Compound; Symmetry; Case; Functional; Frequency at which the normalised accumulated lattice thermal conductivity for 100 nm crystallites reaches 50% [cm^-1]; Frequency at which the normalised accumulated lattice thermal conductivity for 100 nm crystallites reaches 90% [cm^-1]
EuMoO4F; P21/c; at 300 K; r²SCAN; 52; 337
AlAs3Ca3; Pnma, No. 62; at 600 K; r²SCAN; 62; 143
inverse spinel nickel gallate; P4122, No. 91; at 300 K; r2SCAN+U; 106; 242
SnMoO2; P2/c; at 600 K; r2SCAN+U+rVV10; 92; 248
AsCdGeP; Cc, No. 9; at 300 K; r²SCAN; 53; 129
vanadium dioxide; P4/ncc, No. 130; at 300 K; r2SCAN+U; 94; 337
magnesium diselenite; Pbcn, No. 60; at 300 K; r²SCAN; 63; 237
Al6B4Cu2O17; Cm, No. 8; at 600 K; r²SCAN; 129; 548
F6MgMn; R-3, No. 148; at 600 K; r2SCAN+U; 81; 335
MnO6Sc2V; P1, No. 1; at 300 K; r2SCAN+U; 97; 221
N5Si3Y; P212121, No. 19; at 300 K; r²SCAN; 98; 444
O6RhSr3Y; R-3c, No. 167; at 600 K; r²SCAN; 85; 245